Q: What does HSE06 on r²SCAN geometries give for an O atom (bonded to 3 In and 1 Ga at 1.87 to 2.42 Å) in amorphous InGaZnO4 with a low mass density of 5.53 g cm⁻³ (defect-free, quenched sample 2) (remark: such values missed their lab check; a learned potential made the glass)?
A: The ¹⁷O C_Q is 2.97 MHz.